First-principles data

Within r2SCAN, ORhSbY (space group P4/nmm) is found to have a Re(ε) at 633 nm of 13 and an imaginary part of the dielectric constant at a wavelength of 633 nm of 12.
AuNiZn (space group I4mm) was studied in r2SCAN, where its Re(ε) at 633 nm equals -7.0 and its imaginary part of the dielectric constant at a wavelength of 633 nm equals 13.
Within r2SCAN, Ag<sub>2</sub>AuMg (space group F-43m) is found to have a Re(ε) at 633 nm of -17 and an imaginary part of the dielectric constant at a wavelength of 633 nm of 2.9.
Ag<sub>2</sub>GaY<sub>3</sub> (space group P4/mmm) was studied in r2SCAN, where its Re(ε) at 633 nm equals -5.0 and its imaginary part of the dielectric constant at a wavelength of 633 nm equals 16.
AlLaSc<sub>2</sub> (space group P4/mmm) was studied in r2SCAN, where its Re(ε) at 633 nm equals -7.1 and its imaginary part of the dielectric constant at a wavelength of 633 nm equals 23.
Within r2SCAN, Au<sub>3</sub>Ba<sub>2</sub>Si (space group Pmm2) is found to have a Re(ε) at 633 nm of -3.9 and an imaginary part of the dielectric constant at a wavelength of 633 nm of 16.
Within r2SCAN, HfTi3Al3 (space group P63/m) is found to have a Re(ε) at 633 nm of 2.3 and an imaginary part of the dielectric constant at a wavelength of 633 nm of 24.
Within r2SCAN, Fe<sub>2</sub>Ge<sub>2</sub>Sm (space group I4/mmm) is found to have a Re(ε) at 633 nm of -0.33 and an imaginary part of the dielectric constant at a wavelength of 633 nm of 15.
BaZn2Ga (space group R-3m) was studied in r2SCAN, where its Re(ε) at 633 nm equals -3.2 and its imaginary part of the dielectric constant at a wavelength of 633 nm equals 13.
Cu<sub>2</sub>RuSc<sub>8</sub> (space group C2/m) was studied in r2SCAN, where its Re(ε) at 633 nm equals 2.2 and its imaginary part of the dielectric constant at a wavelength of 633 nm equals 19.
tantalum diphosphide (space group C2/m) was studied in r2SCAN, where its Re(ε) at 633 nm equals 20 and its imaginary part of the dielectric constant at a wavelength of 633 nm equals 14.
Ru2GaGe (space group Fm-3m) was studied in r2SCAN, where its Re(ε) at 633 nm equals 7.1 and its imaginary part of the dielectric constant at a wavelength of 633 nm equals 7.8.
GaPd<sub>2</sub>Pr (space group Pnma) was studied in r2SCAN, where its Re(ε) at 633 nm equals -1.3 and its imaginary part of the dielectric constant at a wavelength of 633 nm equals 17.
Within r2SCAN, Pt<sub>4</sub>Sn (space group I4/m) is found to have a Re(ε) at 633 nm of -6.8 and an imaginary part of the dielectric constant at a wavelength of 633 nm of 22.
Within r²SCAN+rVV10, BiRuV (space group P4/nmm) is found to have a Re(ε) at 633 nm of 9.0 and an imaginary part of the dielectric constant at a wavelength of 633 nm of 28.
La2MgAu4Ge3 (space group P-4m2) was studied in r2SCAN, where its Re(ε) at 633 nm equals 1.3 and its imaginary part of the dielectric constant at a wavelength of 633 nm equals 19.
Co2GeAs (space group P21/c) was studied in r2SCAN, where its Re(ε) at 633 nm equals 4.8 and its imaginary part of the dielectric constant at a wavelength of 633 nm equals 19.
Within r2SCAN, AcAl<sub>3</sub>Pd<sub>2</sub> (space group P6/mmm) is found to have a Re(ε) at 633 nm of -4.1 and an imaginary part of the dielectric constant at a wavelength of 633 nm of 22.
Within r2SCAN, Cu<sub>2</sub>La<sub>2</sub>Zn<sub>15</sub> (space group R-3m) is found to have a Re(ε) at 633 nm of -5.6 and an imaginary part of the dielectric constant at a wavelength of 633 nm of 26.
GePt<sub>3</sub>Si<sub>2</sub> (space group P2<sub>1</sub>/m) was studied in r2SCAN, where its Re(ε) at 633 nm equals 4.2 and its imaginary part of the dielectric constant at a wavelength of 633 nm equals 16.
Pd5Zn3 (space group Cmmm) was studied in r2SCAN, where its Re(ε) at 633 nm equals -8.7 and its imaginary part of the dielectric constant at a wavelength of 633 nm equals 21.
NiPd<sub>2</sub>Rh<sub>2</sub> (space group P-3m1) was studied in r2SCAN, where its Re(ε) at 633 nm equals -16 and its imaginary part of the dielectric constant at a wavelength of 633 nm equals 32.
Within r2SCAN, Ga<sub>2</sub>Mg<sub>2</sub>Zn (space group Amm2) is found to have a Re(ε) at 633 nm of -22 and an imaginary part of the dielectric constant at a wavelength of 633 nm of 32.
La2Au3Zn4Sn (space group P-4m2) was studied in r2SCAN, where its Re(ε) at 633 nm equals -6.9 and its imaginary part of the dielectric constant at a wavelength of 633 nm equals 17.